Q: What does PBE+D3(BJ) give for a sheet of ZrTe2 [P-3m1] (2 layers)?
A: The E_vac − E_F is 4.88 eV.

Task: estimate the DFT-PBEsol result for the (100) surface of TaWMo [Fmm2] (8.0 Å film).
Answer: E_vac − E_F 4.16 eV

Task: estimate the DFT-PBE result for the face-centered cubic silver (111) surface (film thickness 21.1 Å) (remark: doubtful: it includes the strain energy of another functional's geometry).
Answer: surface energy γ 0.73 J m⁻²
In the lab, Ag (Fm-3m) shows a mean surface energy of 1.14 J/m² (crystal-vapor).

Q: What does DFT (LDA) give for the Pb4S5Sn (010) surface [Immm] (film thickness 11.6 Å)?
A: The E_vac − E_VBM is 4.42 eV.